Simulation summary

crystal, space group, method, formation energy [eV/atom]
BiAuZr₆, Pm3̄, r2SCAN, -0.3